First-principles data

We ran PBEsol on HSE06 geometries on Al_Ga–Mn_Ga in gallium mononitride (GaN) (charge -1, spin 5/2, about C1 symmetry, nucleus: N with 3 Ga at 1.90 to 1.91 Å and 1 Mn at 2.08 Å, 2.08 Å from the atom with the most spin) and found that its isotropic ¹⁴N hyperfine coupling a is 1.30 MHz, its axial ¹⁴N hyperfine coupling b (A∥ = a + 2b) is 0.38 MHz, its quadrupole coupling eQVzz/h of ¹⁴N is -1.35 MHz and its net spin on the atom (in its Voronoi cell) is 0.091 electrons.

We ran PBEsol on HSE06 geometries on Ca on Al's site in wurtzite AlN (P63mc) (charge +1, spin 1, about Cs symmetry, nucleus: N with 4 Al at 1.85 to 1.90 Å, 2.82 Å from the atom with the most spin, mean of 2 alike) and found that its isotropic ¹⁴N hyperfine coupling a is 0.70 MHz, its axial ¹⁴N hyperfine coupling b (A∥ = a + 2b) is 1.59 MHz, its quadrupole coupling eQVzz/h of ¹⁴N is 0.14 MHz and its net spin on the atom (in its Voronoi cell) is 0.063 electrons.